Calculated properties

Li6MoN4 (P42/nmc)
functional: r2SCAN
highest polar longitudinal optical phonon frequency: 882 cm⁻¹

Sr2ZnPN (P21/m), holes
functional: r2SCAN with spin–orbit coupling
thermopower S with 1e+18 carriers/cm³ at 300 K: 470 μV K⁻¹
thermopower S with 1e+19 carriers/cm³ at 300 K: 277 μV K⁻¹
thermopower S with 1e+20 carriers/cm³ at 300 K: 116 μV K⁻¹
thermopower S with 1e+21 carriers/cm³ at 300 K: 15 μV K⁻¹

Sr2B5O9(OH)·H2O (P1)
functional: r2SCAN
ε_inf: 2.64
ionic permittivity: 4.91
refractive index (RI): 1.62
birefringence magnitude: 0.032
below-bandgap Fresnel reflectance: 0.056
electronic dipole polarizability: 17.7 Å³ per formula unit

SrLaI₄ (C2/c)
functional: r2SCAN with spin–orbit coupling
remark: The undoped crystal's own electrons and holes change the coefficient by 10 μV/K or more up to 10²⁰ per cm³ at 300 K, up to 10²⁰ at 600 K and up to 10²⁰ at 900 K, and the second set's often at heavier doping and lower temperature too. Those values hang on the overlap, and on giving electrons and holes the same relaxation time. r2SCAN can close a real gap
undoped conductivity-to-relaxation-time ratio in the third most conductive principal direction at 300 K: 0.15 ×10¹⁸ per Ω m s
undoped conductivity-to-relaxation-time ratio in the third most conductive principal direction at 600 K: 0.15 ×10¹⁸ per Ω m s
undoped conductivity-to-relaxation-time ratio in the third most conductive principal direction at 900 K: 0.18 ×10¹⁸ per Ω m s

stannite-type Cu₂HgGeS₄
functional: r2SCAN
root-mean-square displacement of Cu along one axis at 298 K: 0.130 angstrom
root-mean-square displacement of Hg along one axis at 298 K: 0.141 angstrom
root-mean-square displacement of Ge along one axis at 298 K: 0.088 angstrom
root-mean-square displacement of S along one axis at 298 K: 0.099 angstrom

CaMg₂MnS₄ (I4/mmm)
functional: r2SCAN and HSE06
highest polar longitudinal optical phonon frequency: 393 cm⁻¹

AgScF4 (P21/c)
functional: r2SCAN
specific heat at constant volume at 298 K: 0.569 J/(g K)

CsTiCl₃ (cesium titanium trichloride) (C2/m)
functional: r2SCAN+U+rVV10
calculated VBM–CBM gap: 1.8 eV